Computed values

## CoHfGe₂ (P4/nmm, tetragonal)
r²SCAN results
volume: 15.8 Å³ per atom